According to r2SCAN+rVV10, (tert-butyl)(dimethylamino)dimethylsilane adsorbed on amorphous SiO2 with 4.1 OH/nm² (lateral cell area: 1.45 nm²) (remark: one patch of a glass that a learned potential made; the slab has a lower form) has an adsorption-induced dipole moment per cell, positive if its positive end points away from the surface of 0.21 e Å, a shift in the adsorption energy due to zero-point vibrations of 0.06 eV and an entropy change on adsorption (harmonic approximation, 250 °C, 1 bar) of -217 J/(mol K).

At the r2SCAN+rVV10 level, bis(tert-butylimido)bis(dimethylamido)molybdenum adsorbed on β-Si3N4(0001) with 6.0 OH and 6.0 NH per nm² (1.50 nm² cell) (remark: the slab has a lower form) shows an adsorption-induced dipole moment per cell, positive if its positive end points away from the surface of 0.94 e Å, a shift in the adsorption energy due to zero-point vibrations of 0.03 eV and an entropy change on adsorption (harmonic approximation, 250 °C, 1 bar) of -238 J/(mol K).

At the r2SCAN+rVV10 level, H2 adsorbed on Al2O3 (amorphous, 7.2 OH/nm²) with the adsorbate from O-H* + Ru(PhEt)(Et-chd) → O-Ru(PhEt)(Et-chd·H)* (lateral cell area: 1.11 nm²) (remark: one patch of a glass that a learned potential made; the slab has a lower form) shows an adsorption-induced dipole moment per cell, positive if its positive end points away from the surface of 0.00 e Å, a shift in the adsorption energy due to zero-point vibrations of 0.05 eV and an entropy change on adsorption (harmonic approximation, 250 °C, 1 bar) of -73 J/(mol K).

At the r2SCAN+rVV10 level, (diethylamino)trimethylsilane adsorbed on clean Ru(0001) (lateral cell area: 1.01 nm²) shows an adsorption-induced dipole moment per cell, positive if its positive end points away from the surface of 0.94 e Å, a work-function shift on adsorption of -1.71 eV, a shift in the adsorption energy due to zero-point vibrations of -0.06 eV and an entropy change on adsorption (harmonic approximation, 250 °C, 1 bar) of -209 J/(mol K).